DFT results

Formula & Symmetry & System & Method & Remark & Surface energy per unit area [J/m2] \\
\hline
SrCa2Zn3 & P4/mmm & (110) surface, 7.8 Å film & vdW-DF3-opt2 & doubtful: it includes the strain energy of another functional's geometry & 0.74 \\
ordered Ba$_{0.5}$Sr$_{0.5}$Al(110) & #63 & 8.8 Å film & HSEsol & doubtful: it includes the strain energy of another functional's geometry & 0.70 \\
Ca$_2$Ni$_2$GaC(100) & #71 & 6.0 Å film & HSE06 hybrid DFT & doubtful: it includes the strain energy of another functional's geometry & 1.38 \\
TiRuRhZn & P4mm & (110) surface, 4.3 Å film & DFT-LDA & doubtful: it includes the strain energy of another functional's geometry & 2.59 \\
lanthanum disilicate(110) & #12 & 17.0 Å film & r²SCAN+D4 & - & 0.98 \\
Pb3Sn2Se2Te3 & C2/m & (100) surface, 12.8 Å film & DFT-LDA & doubtful: it includes the strain energy of another functional's geometry & 0.58 \\
hafnium germanate(100) & #125 & 12.7 Å film & SevenNet-0 (machine-learned potential) & - & 0.90 \\
ScNi2Ga & Fm-3m & (110) surface, 8.4 Å film & r²SCAN+rVV10 & - & 1.71 \\